Q: What does GGA-PBEsol give for MnRhB₂P₂ (#6)?
A: The average distance from the Rh site to its 3 nearest neighbors is 2.176 Å.